* TiNi₄P₂ (titanium nickel phosphide) (P4₂/mnm): r2SCAN (remark: metallic, and in good metals electrons carry most of the heat) bulk over shear modulus 2.66, longitudinal sound speed 6.64 km/s, transverse sound speed 3.32 km/s, mean sound speed 3.73 km/s, Debye temperature 491 K, minimum lattice thermal conductivity 1.4 W/(m K)
* intermetallic Zr₄IrCu₃ (R3̄m): r2SCAN (remark: metallic, and in good metals electrons carry most of the heat) bulk over shear modulus 3.65, longitudinal sound speed 4.64 km/s, transverse sound speed 2.08 km/s, mean sound speed 2.35 km/s, Debye temperature 269 K, minimum lattice thermal conductivity 0.73 W/(m K)
* intermetallic PtCuZn₂ (I4/mmm): r2SCAN (remark: metallic, and in good metals electrons carry most of the heat) bulk over shear modulus 3.53, longitudinal sound speed 4.33 km/s, transverse sound speed 1.97 km/s, mean sound speed 2.22 km/s, Debye temperature 278 K, minimum lattice thermal conductivity 0.82 W/(m K)
* intermetallic SrPt₄Bi₁₂ (Im3̄): r2SCAN+rVV10 (remark: metallic, and in good metals electrons carry most of the heat) bulk over shear modulus 4.15, longitudinal sound speed 2.96 km/s, transverse sound speed 1.26 km/s, mean sound speed 1.43 km/s, Debye temperature 139 K, minimum lattice thermal conductivity 0.32 W/(m K)
* Pd₈Ge₂Bi (C2/m): r2SCAN (remark: metallic, and in good metals electrons carry most of the heat) bulk over shear modulus 3.85, longitudinal sound speed 4.03 km/s, transverse sound speed 1.77 km/s, mean sound speed 2.00 km/s, Debye temperature 236 K, minimum lattice thermal conductivity 0.66 W/(m K)
* HfCoRu₂B (hafnium cobalt ruthenium boride) (P4/mmm): r2SCAN (remark: metallic, and in good metals electrons carry most of the heat) bulk over shear modulus 1.73, longitudinal sound speed 5.98 km/s, transverse sound speed 3.42 km/s, mean sound speed 3.80 km/s, Debye temperature 481 K, minimum lattice thermal conductivity 1.3 W/(m K)
* Dy₂OS₂ (Pnma): r2SCAN bulk over shear modulus 2.16, longitudinal sound speed 4.55 km/s, transverse sound speed 2.43 km/s, mean sound speed 2.72 km/s, Debye temperature 299 K, minimum lattice thermal conductivity 0.71 W/(m K)
* MnCr₂GeSe₆ (R3): r2SCAN bulk over shear modulus 1.88, longitudinal sound speed 4.77 km/s, transverse sound speed 2.66 km/s, mean sound speed 2.97 km/s, Debye temperature 320 K, minimum lattice thermal conductivity 0.74 W/(m K)
* Ba5Ho8Mn4O21 (I4/m): r2SCAN+U bulk over shear modulus 2.04, longitudinal sound speed 5.21 km/s, transverse sound speed 2.84 km/s, mean sound speed 3.16 km/s, Debye temperature 388 K, minimum lattice thermal conductivity 1.0 W/(m K)
* V6CoGa (Pm-3): r2SCAN (remark: metallic, and in good metals electrons carry most of the heat) bulk over shear modulus 2.12, longitudinal sound speed 6.88 km/s, transverse sound speed 3.70 km/s, mean sound speed 4.13 km/s, Debye temperature 526 K, minimum lattice thermal conductivity 1.5 W/(m K)
* Mg4Pd2In3 (C2/m): r2SCAN (remark: metallic, and in good metals electrons carry most of the heat) bulk over shear modulus 2.10, longitudinal sound speed 4.24 km/s, transverse sound speed 2.29 km/s, mean sound speed 2.56 km/s, Debye temperature 280 K, minimum lattice thermal conductivity 0.66 W/(m K)
* Ti₃RuSe₆ (titanium ruthenium selenide) (R3̄): r2SCAN bulk over shear modulus 1.30, longitudinal sound speed 4.78 km/s, transverse sound speed 2.95 km/s, mean sound speed 3.25 km/s, Debye temperature 359 K, minimum lattice thermal conductivity 0.82 W/(m K)
* Er₂Ni₃B₆ (erbium nickel boride) (Cmmm): r2SCAN (remark: metallic, and in good metals electrons carry most of the heat) bulk over shear modulus 1.34, longitudinal sound speed 6.90 km/s, transverse sound speed 4.21 km/s, mean sound speed 4.65 km/s, Debye temperature 638 K, minimum lattice thermal conductivity 1.8 W/(m K)
* intermetallic CaCu₂Zn₁₀ (Fmmm): r2SCAN (remark: metallic, and in good metals electrons carry most of the heat) bulk over shear modulus 2.39, longitudinal sound speed 4.43 km/s, transverse sound speed 2.30 km/s, mean sound speed 2.57 km/s, Debye temperature 311 K, minimum lattice thermal conductivity 0.83 W/(m K)
* C₆H₈N₂ (P2₁/c): r2SCAN+rVV10 bulk over shear modulus 1.93, longitudinal sound speed 3.95 km/s, transverse sound speed 2.18 km/s, mean sound speed 2.43 km/s, Debye temperature 356 K, minimum lattice thermal conductivity 1.1 W/(m K)
* intermetallic ScHfRuIr (F4̄3m): r2SCAN (remark: metallic, and in good metals electrons carry most of the heat) bulk over shear modulus 1.98, longitudinal sound speed 5.05 km/s, transverse sound speed 2.77 km/s, mean sound speed 3.09 km/s, Debye temperature 360 K, minimum lattice thermal conductivity 0.90 W/(m K)
* intermetallic V₂Ni₃Ru₃ (Pmmm): r2SCAN (remark: metallic, and in good metals electrons carry most of the heat) bulk over shear modulus 2.02, longitudinal sound speed 6.69 km/s, transverse sound speed 3.66 km/s, mean sound speed 4.08 km/s, Debye temperature 528 K, minimum lattice thermal conductivity 1.5 W/(m K)
* Co₂CrTe₆ (cobalt chromium telluride) (R3): r2SCAN (remark: metallic, and in good metals electrons carry most of the heat) bulk over shear modulus 2.23, longitudinal sound speed 3.49 km/s, transverse sound speed 1.85 km/s, mean sound speed 2.07 km/s, Debye temperature 215 K, minimum lattice thermal conductivity 0.49 W/(m K)
* Sc5Ru4Au (P4/mmm): r2SCAN (remark: metallic, and in good metals electrons carry most of the heat) bulk over shear modulus 2.41, longitudinal sound speed 5.22 km/s, transverse sound speed 2.70 km/s, mean sound speed 3.02 km/s, Debye temperature 351 K, minimum lattice thermal conductivity 0.90 W/(m K)
* intermetallic YTiZn₂ (P4/mmm): r2SCAN (remark: metallic, and in good metals electrons carry most of the heat) bulk over shear modulus 1.76, longitudinal sound speed 4.97 km/s, transverse sound speed 2.83 km/s, mean sound speed 3.14 km/s, Debye temperature 352 K, minimum lattice thermal conductivity 0.84 W/(m K)
* intermetallic Ca₅Mg₄In₄ (I4/m): r2SCAN (remark: metallic, and in good metals electrons carry most of the heat) bulk over shear modulus 2.58, longitudinal sound speed 4.02 km/s, transverse sound speed 2.03 km/s, mean sound speed 2.28 km/s, Debye temperature 221 K, minimum lattice thermal conductivity 0.48 W/(m K)
* Sr2LaAg6 (P6/mmm): r2SCAN (remark: metallic, and in good metals electrons carry most of the heat) bulk over shear modulus 2.83, longitudinal sound speed 3.21 km/s, transverse sound speed 1.57 km/s, mean sound speed 1.77 km/s, Debye temperature 178 K, minimum lattice thermal conductivity 0.40 W/(m K)
* La₂Pd₅Ge (lanthanum palladium germanide) (I4mm): r2SCAN (remark: metallic, and in good metals electrons carry most of the heat) bulk over shear modulus 6.05, longitudinal sound speed 3.24 km/s, transverse sound speed 1.19 km/s, mean sound speed 1.35 km/s, Debye temperature 148 K, minimum lattice thermal conductivity 0.42 W/(m K)
* Ca2ScGaSe5 (Cmc21): r2SCAN bulk over shear modulus 1.83, longitudinal sound speed 4.26 km/s, transverse sound speed 2.40 km/s, mean sound speed 2.66 km/s, Debye temperature 274 K, minimum lattice thermal conductivity 0.60 W/(m K)
* Pd3Se (Cmcm): r2SCAN (remark: metallic, and in good metals electrons carry most of the heat) bulk over shear modulus 3.78, longitudinal sound speed 3.91 km/s, transverse sound speed 1.73 km/s, mean sound speed 1.95 km/s, Debye temperature 227 K, minimum lattice thermal conductivity 0.63 W/(m K)
* Sr2Ag3Zn4Al (P-4m2): r2SCAN (remark: metallic, and in good metals electrons carry most of the heat) bulk over shear modulus 3.71, longitudinal sound speed 3.60 km/s, transverse sound speed 1.60 km/s, mean sound speed 1.81 km/s, Debye temperature 194 K, minimum lattice thermal conductivity 0.49 W/(m K)
* Li₂Sr₄Al₂Ta₂ON₈ (P2₁/c): r2SCAN bulk over shear modulus 1.67, longitudinal sound speed 5.43 km/s, transverse sound speed 3.13 km/s, mean sound speed 3.48 km/s, Debye temperature 421 K, minimum lattice thermal conductivity 1.1 W/(m K)
* intermetallic Mg₄Zn₂Ga₅ (P2/m): r2SCAN (remark: metallic, and in good metals electrons carry most of the heat) bulk over shear modulus 2.60, longitudinal sound speed 4.29 km/s, transverse sound speed 2.16 km/s, mean sound speed 2.43 km/s, Debye temperature 277 K, minimum lattice thermal conductivity 0.70 W/(m K)
* Mg₃Al₂N₄ (magnesium aluminum nitride) (C2/c): r2SCAN bulk over shear modulus 1.56, longitudinal sound speed 9.10 km/s, transverse sound speed 5.35 km/s, mean sound speed 5.93 km/s, Debye temperature 799 K, minimum lattice thermal conductivity 2.3 W/(m K)
* intermetallic TiTaNb₃ (C2/m): r2SCAN (remark: metallic, and in good metals electrons carry most of the heat) bulk over shear modulus 4.16, longitudinal sound speed 4.83 km/s, transverse sound speed 2.06 km/s, mean sound speed 2.33 km/s, Debye temperature 265 K, minimum lattice thermal conductivity 0.73 W/(m K)
* intermetallic Nb₂Pd₄Pt (C2/m): r2SCAN (remark: metallic, and in good metals electrons carry most of the heat) bulk over shear modulus 2.93, longitudinal sound speed 5.11 km/s, transverse sound speed 2.47 km/s, mean sound speed 2.78 km/s, Debye temperature 331 K, minimum lattice thermal conductivity 0.90 W/(m K)
* MgPdAu (Cmcm): r2SCAN (remark: metallic, and in good metals electrons carry most of the heat) bulk over shear modulus 2.84, longitudinal sound speed 3.98 km/s, transverse sound speed 1.95 km/s, mean sound speed 2.19 km/s, Debye temperature 256 K, minimum lattice thermal conductivity 0.68 W/(m K)